First-principles data

Within ωB97M-V//r²SCAN+rVV10, a neutral B atom on In's site in clean InP(001)-2×4 with mixed dimers (2.77 nm² cell) (remark: r2SCAN+rVV10 missed its lab check; includes a rearrangement of the surface) is found to have a segregation energy from the sixth atomic layer to the second atomic layer (a fourfold site next to one cation) (negative if favourable) of -0.34 eV.